Computed values

DFT-HSE06 gives Ni on Ge's site in rutile GeO2 in P42/mnm (charge -2, spin 1, about D2h symmetry, nucleus: Ge with 6 O at 1.81 to 1.93 Å, 2.84 Å from the atom with the most spin, mean of 2 alike) a quadrupole coupling eQVzz/h of ⁷³Ge of -30.8 MHz, a field-gradient asymmetry η of 0.02, a net spin on the atom (in its Voronoi cell) of 0.000 electrons and a net s spin on the atom (in its PAW sphere) of -0.001 electrons.